{"formula": "Fr2TaCl6(111) slab", "sg": "Fm-3m", "case": "6.0 Å slab", "xc": "r²SCAN", "mean distance to the closest neighbouring atom [Å]": 2.691, "film thickness t from the outermost nuclear positions [Å]": 2.859, "shortest nearest-neighbor distance [Å]": 2.416}
{"formula": "RuNiSi", "case": "(001)-cut slab, ~10 Å thick, indexed on the ordered crystal's axes, outermost Ni replaced by Co", "xc": "GGA-PBEsol", "mean distance to the closest neighbouring atom [Å]": 2.328, "z_max − z_min of the atomic positions [Å]": 9.417, "d_NN between a substituted site and the rest of the film [Å]": 2.215}
{"formula": "CaMgCu", "sg": "P4/nmm", "case": "(100) surface, 16.9 Å film", "xc": "r²SCAN", "mean distance to the closest neighbouring atom [Å]": 2.819, "film thickness t from the outermost nuclear positions [Å]": 14.99, "shortest nearest-neighbor distance [Å]": 2.616}
{"formula": "SnSSe(110) slab", "sg": "F-43m", "case": "9.4 Å slab", "xc": "HSE", "mean distance to the closest neighbouring atom [Å]": 2.489, "film thickness t from the outermost nuclear positions [Å]": 7.795, "shortest nearest-neighbor distance [Å]": 2.360}
{"formula": "ordered In0.6Al0.4Sb(100) slab", "sg": "I-4m2", "case": "9.0 Å slab", "xc": "HSE", "mean distance to the closest neighbouring atom [Å]": 2.740, "film thickness t from the outermost nuclear positions [Å]": 7.660, "shortest nearest-neighbor distance [Å]": 2.641}
{"formula": "In4PAs2Sb(100) slab", "sg": "I-42m", "case": "9.2 Å slab", "xc": "r²SCAN", "mean distance to the closest neighbouring atom [Å]": 2.617, "film thickness t from the outermost nuclear positions [Å]": 6.788, "shortest nearest-neighbor distance [Å]": 2.533}
{"formula": "hafnium diantimonide (HfSb2)", "sg": "I4/mcm", "case": "(101) surface plane, 11.3 Å slab", "xc": "r²SCAN", "mean distance to the closest neighbouring atom [Å]": 2.890, "film thickness t from the outermost nuclear positions [Å]": 10.42, "shortest nearest-neighbor distance [Å]": 2.823}
{"formula": "AlNbCN(11-20) slab", "sg": "P3m1", "case": "8.1 Å slab", "xc": "r²SCAN", "mean distance to the closest neighbouring atom [Å]": 1.930, "film thickness t from the outermost nuclear positions [Å]": 6.685, "shortest nearest-neighbor distance [Å]": 1.825}
{"formula": "FrSeO2F(010) slab", "sg": "P21/m", "case": "16.5 Å slab", "xc": "HSE", "mean distance to the closest neighbouring atom [Å]": 1.973, "film thickness t from the outermost nuclear positions [Å]": 15.74, "shortest nearest-neighbor distance [Å]": 1.619}
{"formula": "EuFe2Si2(101) slab", "sg": "I4/mmm", "case": "10.9 Å slab", "xc": "GGA-PBEsol", "mean distance to the closest neighbouring atom [Å]": 2.352, "film thickness t from the outermost nuclear positions [Å]": 10.11, "shortest nearest-neighbor distance [Å]": 2.203}
{"formula": "β-Nb2C", "sg": "P-31m", "case": "(10-10) surface, 10.9 Å film", "xc": "r²SCAN", "mean distance to the closest neighbouring atom [Å]": 2.134, "film thickness t from the outermost nuclear positions [Å]": 9.252, "shortest nearest-neighbor distance [Å]": 2.028}
{"formula": "MoPAs(110) slab", "sg": "C2/m", "case": "11.8 Å slab", "xc": "r²SCAN", "mean distance to the closest neighbouring atom [Å]": 2.418, "film thickness t from the outermost nuclear positions [Å]": 11.26, "shortest nearest-neighbor distance [Å]": 2.254}
{"formula": "Y5S6(010) slab", "sg": "C2/m", "case": "5.8 Å slab", "xc": "r²SCAN", "mean distance to the closest neighbouring atom [Å]": 2.704, "film thickness t from the outermost nuclear positions [Å]": 4.128, "shortest nearest-neighbor distance [Å]": 2.648}
{"formula": "CoPt3(110) slab", "sg": "Pmmm", "case": "6.6 Å slab", "xc": "r²SCAN", "mean distance to the closest neighbouring atom [Å]": 2.657, "film thickness t from the outermost nuclear positions [Å]": 4.557, "shortest nearest-neighbor distance [Å]": 2.593}
{"formula": "Mg2Ir3Sb(10-10) slab", "sg": "P-3m1", "case": "3.8 Å slab", "xc": "r²SCAN", "mean distance to the closest neighbouring atom [Å]": 2.588, "film thickness t from the outermost nuclear positions [Å]": 3.076, "shortest nearest-neighbor distance [Å]": 2.544}
{"formula": "Pd4P(110) slab", "sg": "I41/a", "case": "3.6 Å slab", "xc": "r²SCAN", "mean distance to the closest neighbouring atom [Å]": 2.282, "film thickness t from the outermost nuclear positions [Å]": 2.541, "shortest nearest-neighbor distance [Å]": 2.262}
{"formula": "ZrAuGa(110) slab", "sg": "F-43m", "case": "4.4 Å slab", "xc": "r²SCAN", "mean distance to the closest neighbouring atom [Å]": 2.700, "film thickness t from the outermost nuclear positions [Å]": 2.768, "shortest nearest-neighbor distance [Å]": 2.643}
{"formula": "Ba2GeO2S2(010) slab", "sg": "P21/m", "case": "6.1 Å slab", "xc": "HSE", "mean distance to the closest neighbouring atom [Å]": 2.116, "film thickness t from the outermost nuclear positions [Å]": 4.512, "shortest nearest-neighbor distance [Å]": 1.745}
{"formula": "Sr2OTe(110) slab", "sg": "Cmcm", "case": "4.1 Å slab", "xc": "HSE", "mean distance to the closest neighbouring atom [Å]": 2.444, "film thickness t from the outermost nuclear positions [Å]": 2.715, "shortest nearest-neighbor distance [Å]": 2.138}
{"formula": "Ba3Pd7In2", "case": "(100) film, about 14 Å thick (on the ordered crystal's own axes), with Mg for the outermost In", "xc": "GGA-PBEsol", "remark": "doubtful: a label or description may not fit the structure that was computed", "mean distance to the closest neighbouring atom [Å]": 2.816, "z_max − z_min of the atomic positions [Å]": 12.84, "d_NN between a substituted site and the rest of the film [Å]": 2.669}
{"formula": "FeCo4Al5", "sg": "P4/mmm", "case": "(110) surface, 8.0 Å film", "xc": "GGA-PBEsol", "mean distance to the closest neighbouring atom [Å]": 2.407, "film thickness t from the outermost nuclear positions [Å]": 6.385, "shortest nearest-neighbor distance [Å]": 2.376}
{"formula": "platinum monosilicide (PtSi)", "case": "(101)-cut slab, ~8 Å thick, outermost Pt replaced by Ni", "xc": "GGA-PBEsol", "mean distance to the closest neighbouring atom [Å]": 2.295, "z_max − z_min of the atomic positions [Å]": 6.500, "d_NN between a substituted site and the rest of the film [Å]": 2.190}
{"formula": "Ba2CaS3(010) slab", "sg": "Immm", "case": "12.3 Å slab", "xc": "HSE", "mean distance to the closest neighbouring atom [Å]": 2.980, "film thickness t from the outermost nuclear positions [Å]": 9.394, "shortest nearest-neighbor distance [Å]": 2.894}
{"formula": "LiAuC2(11-20) slab", "sg": "P-6m2", "case": "13.1 Å slab", "xc": "HSE", "mean distance to the closest neighbouring atom [Å]": 1.676, "film thickness t from the outermost nuclear positions [Å]": 11.70, "shortest nearest-neighbor distance [Å]": 1.234}
{"formula": "Pt5Cu4(100) slab", "sg": "I4/mmm", "case": "12.1 Å slab", "xc": "r²SCAN", "mean distance to the closest neighbouring atom [Å]": 2.596, "film thickness t from the outermost nuclear positions [Å]": 10.67, "shortest nearest-neighbor distance [Å]": 2.537}
{"formula": "ScPt2In(110) slab", "sg": "P4/mmm", "case": "21.9 Å slab", "xc": "r²SCAN", "mean distance to the closest neighbouring atom [Å]": 2.793, "film thickness t from the outermost nuclear positions [Å]": 20.11, "shortest nearest-neighbor distance [Å]": 2.688}
{"formula": "TiSn3S2Se6", "sg": "Cm", "case": "nanosheet, 1-layer", "xc": "HSE06+D3", "mean distance to the closest neighbouring atom [Å]": 2.593, "z_max − z_min of the atomic positions [Å]": 3.191, "a-axis length [Å]": 3.713, "cell parameter along the b axis [Å]": 12.91}
{"formula": "Pd3Au4", "sg": "Immm", "case": "(010) surface, 3.9 Å film", "xc": "r²SCAN", "mean distance to the closest neighbouring atom [Å]": 2.782, "film thickness t from the outermost nuclear positions [Å]": 2.078, "shortest nearest-neighbor distance [Å]": 2.777}
{"formula": "WRu2Zn(110) slab", "sg": "P4/mmm", "case": "4.3 Å slab", "xc": "r²SCAN", "mean distance to the closest neighbouring atom [Å]": 2.511, "film thickness t from the outermost nuclear positions [Å]": 2.504, "shortest nearest-neighbor distance [Å]": 2.459}
{"formula": "ScHfAg(001) slab", "sg": "Pnma", "case": "6.0 Å slab", "xc": "r²SCAN", "mean distance to the closest neighbouring atom [Å]": 2.939, "film thickness t from the outermost nuclear positions [Å]": 3.811, "shortest nearest-neighbor distance [Å]": 2.931}
{"formula": "PdCu", "sg": "R-3m", "case": "(11-20) surface, 9.4 Å film", "xc": "r²SCAN", "mean distance to the closest neighbouring atom [Å]": 2.561, "film thickness t from the outermost nuclear positions [Å]": 8.101, "shortest nearest-neighbor distance [Å]": 2.492}
{"formula": "Bi2S2Se", "sg": "R-3m", "case": "nanosheet, layer count 2", "xc": "HSE06+D3", "mean distance to the closest neighbouring atom [Å]": 2.787, "z_max − z_min of the atomic positions [Å]": 16.37, "mean layer spacing [Å]": 9.645}